First-principles data

Formula & Space group & Theory & Result \\
\hline
SrIrIn & C2/m, #12 & r2SCAN meta-GGA & reflectivity (450 nm) 48 %; reflectivity (550 nm) 48 %; reflectivity (633 nm) 49 %; reflectivity (650 nm) 47 % \\
Nb2W3B2 & C2/m & r2SCAN meta-GGA & zz component of the Nb electric-field-gradient tensor in its principal axis system 3.90 ×10²¹ V/m²; asymmetry parameter of the electric field gradient at Nb 0.24; absolute value of eQV_zz/h at the niobium nucleus 30.2 MHz; position of the highest-frequency peak in the niobium NQR spectrum 5.01 MHz; zz component of the B electric-field-gradient tensor in its principal axis system 0.31 ×10²¹ V/m²; asymmetry parameter of the electric field gradient at B 0.33 \\
Fr2SiS4 & C2/m, #12 & HSE06 hybrid DFT & computed bandgap 3.74 eV \\
C18H16N4Pt & C2/c & r2SCAN+rVV10 & cell volume per atom 9.7 Å³ per atom \\